crystal & space group & case & theory & remark & result \\
\hline
hexagonal La2O3 & P-3m1 & Ge on La's site, net spin 0 μB at charge -1 and 1 μB at charge -2 & r2SCAN & one charge is never the lowest (negative U); one vibration describes it poorly; from an extrapolated curve; such barriers missed their lab check, and real ones can be far lower & electron capture barrier E$_{b}$ (classical, CCD, initial charge state q = -1) 0.50 eV; Marcus barrier for conduction-band electron capture by the -1 charge state 0.37 eV \\
monoclinic ZrO2 & P21/c & F on O's site, on the O site with 3 Zr neighbours at a mean 2.09 Å, net spin 0 μB at charge +1 and 1 μB at charge 0 & DD-r²SCAN & from an extrapolated curve; such barriers missed their lab check, and real ones can be far lower & electron capture barrier E$_{b}$ (classical, CCD, initial charge state q = +1) 0.02 eV; Marcus barrier for conduction-band electron capture by the +1 charge state 0.03 eV \\
anatase (TiO$_{2}$) & - & point defect Al$_{Ti}$, total magnetic moment 2 μB for q = +1 and 1 μB for q = 0 & r2SCAN & the same atoms are lower as another defect; one charge would lose its carrier to a band; from an extrapolated curve; such barriers missed their lab check, and real ones can be far lower & electron capture barrier E$_{b}$ (classical, CCD, initial charge state q = +1) 0.88 eV; Marcus barrier for conduction-band electron capture by the +1 charge state 1.02 eV \\
antiferrodistortive TiSrO$_{3}$ & - & point defect Mo$_{Ti}$, total magnetic moment 2 μB for q = 0 and 3 μB for q = -1 & HSE06 & the carrier changes its orbital on the way; depends on the cell's size; may include a distortion of the host itself; from an extrapolated curve; such barriers missed their lab check, and real ones can be far lower & ΔE$_{b}$ for hole capture, q = -1 (classical, from potential energy curves along the configuration coordinate) 1.61 eV \\
InGaZnO4 & P2/m & Si on Ga's site next to Zn on Ga's site, with its cations ordered, net spin 1 μB at charge +1 and 0 μB at charge 0 & HSE06 & such barriers missed their lab check, and real ones can be far lower & electron capture barrier E$_{b}$ (classical, CCD, initial charge state q = +1) 0.46 eV \\
cubic BN & - & Cu on B's site, net spin 2 μB at charge 0 and 1 μB at charge -1, in a metastable form at charge 0 & DD-r²SCAN & the carrier changes its orbital on the way; from an extrapolated curve; such barriers missed their lab check, and real ones can be far lower & ΔE$_{b}$ for hole capture, q = -1 (classical, from potential energy curves along the configuration coordinate) 1.92 eV \\
α-Al$_{2}$O$_{3}$ & #167 & point defect Mg$_{Al}$, total magnetic moment 1 μB for q = 0 and 0 μB for q = -1 & HISS & from an extrapolated curve; such barriers missed their lab check, and real ones can be far lower & ΔE$_{b}$ for hole capture, q = -1 (classical, from potential energy curves along the configuration coordinate) 0.02 eV; hole capture barrier from Marcus theory (initial charge state -1) 0.03 eV \\
low quartz (SiO$_{2}$) & - & V$_{O}$-C$_{Si}$ complex, spin magnetic moments of 0 and 1 μB in charge states -2 and -3, respectively, metastable in charge state -2 & HISS & it has rearranged away from the named sites; an unsure charge correction; one vibration describes it poorly; such barriers missed their lab check, and real ones can be far lower & electron capture barrier E$_{b}$ (classical, CCD, initial charge state q = -2) 1.45 eV \\